Simulation summary

| Compound | Symmetry | System | Method | Enthalpy relative to the R3 structure [meV/atom] |
|---|---|---|---|---|
| Y<sub>3</sub>AlO<sub>6</sub> | Cmc2<sub>1</sub> | at 9 GPa | GGA-PBEsol | -87.87 |